DFT results

Crystal & Symmetry & System & Functional & Mean nearest-neighbour (NN) distance of silicon for a coordination number of 6 [angstrom] \\
\hline
ordered Sc₃Si₀.₅Ge₀.₅S₂ & Pmmm, No. 47 & 1 + 1 superlattice & DFT (r2SCAN) & 2.646 \\
NiCoPdPt₃Si₆ & Pm, No. 6 & - & DFT (r2SCAN) & 2.471 \\